Calculated properties

Zn<sub>2</sub>Cu<sub>4</sub>Si<sub>2</sub>SeS<sub>7</sub> (Pm, No. 6) by TM (remark: doubtful) => m<sub>h</sub>* (harmonic average over directions) 0.767 m_0
Hf<sub>2</sub>PbSrS<sub>5</sub>O (Imm2, No. 44) by DFT-PBEsol => m<sub>h</sub>* (harmonic average over directions) 1.039 m_0, largest normal-mode wavenumber at the simulation cell's Brillouin-zone center 598.4 cm^-1
GaAgSeTe (Cc, No. 9) by WC (remark: doubtful: the gap is so narrow that the bands may be inverted) => m<sub>h</sub>* (harmonic average over directions) 0.072 m_0
AuLiBa<sub>2</sub>O<sub>4</sub> (P4/mmm, No. 123) by DFT-PBEsol => m<sub>h</sub>* (harmonic average over directions) 1.205 m_0, G<sub>H</sub> 39.23 GPa, Hill Young's modulus E<sub>H</sub> 102.4 GPa, Voigt-Reuss-Hill Poisson ratio ν<sub>VRH</sub> 0.305, polycrystalline longitudinal sound velocity 4.399 km/s
In<sub>2</sub>NaCl<sub>3</sub> (Immm, No. 71) by EV93 => m<sub>h</sub>* (harmonic average over directions) 0.680 m_0
ordered Ba<sub>0.25</sub>Sr<sub>0.75</sub>Te (P4/mmm, No. 123) by DFT (r2SCAN) => m<sub>h</sub>* (harmonic average over directions) 0.396 m_0
Zn<sub>7</sub>SeS<sub>5</sub>Te (Cm, No. 8) by r2SCAN+D3(BJ)-ATM => m<sub>h</sub>* (harmonic average over directions) 0.400 m_0, energy relative to the composition-weighted average of Zn<sub>7</sub>Se<sub>6</sub>Te and Zn<sub>7</sub>S<sub>6</sub>Te in their Imm2 forms 1.937 meV atom⁻¹
Tl<sub>2</sub>K<sub>3</sub>RbI<sub>6</sub> (C2, No. 5) by SOGGA => m<sub>h</sub>* (harmonic average over directions) 0.830 m_0, energy relative to the composition-weighted average of K<sub>2</sub>TlI<sub>3</sub> and Rb<sub>2</sub>TlI<sub>3</sub> in their Immm forms 0.672 meV atom⁻¹
SrGa<sub>2</sub>S<sub>4</sub> (strontium thiogallate) (I422, No. 97) by DFT (r2SCAN) => m<sub>h</sub>* (harmonic average over directions) 0.867 m_0
Ba4N2HI (R-3m) by vdW-DF3-opt2 (remark: doubtful) => m<sub>h</sub>* (harmonic average over directions) 1.321 m_0
In5P3As2 (Imm2) by DFT (r2SCAN) => m<sub>h</sub>* (harmonic average over directions) 0.114 m_0
RbN<sub>3</sub> (rubidium azide) (R-3m, No. 166) by SG4 (remark: doubtful) => m<sub>h</sub>* (harmonic average over directions) 2.391 m_0
TiSiC2 (R3m) by LDA (VWN) => m<sub>h</sub>* (harmonic average over directions) 1.374 m_0
AlGa<sub>3</sub>SbAs<sub>3</sub> (Amm2, No. 38) by SCAN+rVV10 => m<sub>h</sub>* (harmonic average over directions) 0.091 m_0
K2TeO4 (I4/mmm) by DFT-PBEsol => m<sub>h</sub>* (harmonic average over directions) 2.148 m_0, G<sub>H</sub> 41.35 GPa, Hill Young's modulus E<sub>H</sub> 103.6 GPa, stiffness matrix element C11 204.6 GPa, stiffness matrix element C12 20.92 GPa, stiffness matrix element C13 26.10 GPa
Zn<sub>2</sub>SrBaO<sub>4</sub> (Pmn2<sub>1</sub>, No. 31) by r2SCAN+D4 => m<sub>h</sub>* (harmonic average over directions) 1.368 m_0